Crystal, System, experiment, Theory, Result
indium phosphide(110) surface, thickness t = 12.6 Å, bulk InP (F-43m): band gap 1.3 eV (300 K), r2SCAN meta-GGA, computed lowest direct bandgap 1.332 eV
E-phase TiNiSi(001) surface, thickness t = 10.4 Å, -, DFT (PBEsol), γ_surf 2.9 J m-2